BaBi2S4 (space group Cc, #9) by r2SCAN+rVV10 → G 14.3 GPa, modulus of elasticity in tension 36.6 GPa, ν 0.28, density ρ 6.03 g cm⁻³, bulk modulus B 28.0 GPa, universal anisotropy 0.83
Sc3RuAu2 (space group P4/mmm, #123) by DFT-r2SCAN → electric field gradient Vzz at Ru 6.27 ×10²¹ V/m², η of the EFG at Ru 0.00, magnitude of e²qQ/h at the Ru site 69.7 MHz, Ru NQR frequency ν_NQR (highest line) 20.9 MHz
Hf2ZrPd4P4 (space group Pm, #6) by DFT-r2SCAN → Hf 5d PDOS at EF (states/eV/Hf atom) 0.14, Zr 4d PDOS at EF (states/eV/Zr atom) 0.21, Pd 4d PDOS at EF (states/eV/Pd atom) 0.064, P 3p PDOS at EF (states/eV/P atom) 0.062
Cs2Ag2TiSe4 (space group C222, #21) by r2SCAN + spin-orbit coupling → hole-band spin splitting 17 meV, spin-splitting energy ΔE (CB) 0.00 meV, linear spin-splitting coefficient of the conduction band 0.06 eV Å
MnPdPtO6 (space group P-31c) by DFT-HSE06 → calculated Eg^dir 1.30 eV, calculated band gap including spin-orbit coupling 1.11 eV
Ta6Nb3Te2S3 (space group P21/m) by DFT-HSE06 → calculated band gap including spin-orbit coupling 0.00 eV
Sc6Cu5Zn (space group Cmmm) by DFT-r2SCAN → Re εr at 633 nm wavelength -1.9, imaginary part of the dielectric function at 633 nm 7.8
Na2HgS2 (space group Pbca) by DFT-r2SCAN → energy separation ΔE to the next valence band 0.00 eV
Tl2UGeTe4 (space group P2/m, #10) by r2SCAN+rVV10 shifted to the HSE06 gap → refractive index at 589 nm for light polarized along b 3.35, refractive index at 589 nm nearly normal to the ab plane 4.25, real part of the refractive index at 589 nm with the electric field 9° off the a axis 4.44
K2Sc2ZrS6 (space group C2/m, #12) by r2SCAN+rVV10 → electron effective mass m* 0.80 m_0
Ba3WP4 (space group Pbca, #61) by r2SCAN+rVV10 → average volume per atom 32.0 Å3/atom
EuHg2In (space group Fm-3m, #225) by DFT-r2SCAN → absorptive part of the interband relative permittivity at 0.5 eV 75, absorptive part of the interband relative permittivity at 0.75 eV 85, absorptive part of the interband relative permittivity at 1 eV 51, absorptive part of the interband relative permittivity at 1.25 eV 40, absorptive part of the interband relative permittivity at 1.5 eV 23, absorptive part of the interband relative permittivity at 2 eV 10